| Compound | Method | Depth of the first electron [eV] | Relaxation energy of the first electron [eV] | Correlation energy U [eV] | Binding energy [eV] |
|---|---|---|---|---|---|
| O3c vacancy with one Sc neighbor in HfO₂ under Δμ(O) = −3 eV | VASP (PBEsol, Makov-Payne) | 1.11 | 1.04 | 0.554 | 0.920 |